Q: What does r2SCAN meta-GGA give for W on Ga's site near the interface of amorphous Al2O3 on amorphous InGaZnO4 (0.6 Å into the amorphous InGaZnO4 from interface 2, at a site bonded to 5 O) (remark: one site in one model; shallow levels aren't counted)?
A: The stable charge across the gap of amorphous InGaZnO4 is 3 e.

Task: estimate the TASK result for Ga substituting for Si near the a-SiO2/a-InGaZnO4 interface (layer: amorphous SiO2, distance from interface 1: 5.7 Å, bonded atoms: 4 O) (remark: one site in one model; shallow levels aren't counted).
Answer: stable charge across the gap of amorphous InGaZnO4 -1 e